With DFT-HSE06, we obtain for MnCo8 (I4/mmm) (remark: doubtful: it includes the strain energy of another functional's geometry) a formation energy from the elements of -0.13 eV/atom.
Calculations on La2Ni2Au (Cmmm) with r2SCAN+rVV10 yield a formation energy from the elements of -0.51 eV/atom.